compound; space group; functional; position of the reflectivity dip [nm]; reflectance at the dip [%]
Nb2Ni2Ir; P4/mbm; DFT (r2SCAN); 730; 52
Ba-Ni-Ga compound BaNiGa6; P4/mmm, #123; DFT (r2SCAN); 520; 49
ScGaAl; Immm; DFT (r2SCAN); 520; 47
Ni-Pd-Ga-Al compound NiPdGaAl; P4mm, #99; DFT (r2SCAN); 560; 35
strontium lanthanum selenide SrLa4Se5; I4/mmm, #139; r2SCAN+rVV10; 420; 8
Mo-Ni-Pt compound MoNiPt2; Pmmm, #47; DFT (r2SCAN); 700; 65
scandium indium oxide Sc2InO; Cmcm, #63; DFT (r2SCAN); 420; 44
Mg-Hf-Mo compound MgHf2Mo; P4/mmm, #123; DFT (r2SCAN); 490; 44
Ir-Zr-In compound Ir2ZrIn; I4/mmm, #139; DFT (r2SCAN); 590; 47
iron rhodium silicide FeRhSi; P4/nmm, #129; DFT (r2SCAN); 580; 52
Pt6ZnIn; P4/mmm; DFT (r2SCAN); 700; 57
Mn-Pd-Au-In compound MnPdAuIn; F-43m, #216; DFT (r2SCAN); 460; 32
calcium nickel zinc phosphide Ca3Ni2Zn2P4; P-3m1, #164; DFT (r2SCAN); 620; 26
ordered Hf0.5Ti0.5N; P4/mmm, #123; DFT (r2SCAN); 400; 9
ScMgAuAl; F-43m; DFT (r2SCAN); 500; 35
Sc-Mg-Cu-Zn compound ScMgCu4Zn2; P4/mmm, #123; DFT (r2SCAN); 410; 44